| formula | symmetry | system | functional | remark | activation energy for Al-vacancy-mediated diffusion at equilibrium under Pt-rich conditions, referenced to the most stable site [eV] | Q (V_Al mechanism, equilibrium, Al-rich, from the most stable site) [eV] |
|---|---|---|---|---|---|---|
| platinum dialuminide (PtAl2) | Fm-3m | solute Cu atoms, rich limits set by the pure elements or spontaneous vacancies, ignoring other compounds | PBEsol on r2SCAN geometries | the same calculation in r2SCAN missed its lab check | 2.09 | 5.36 |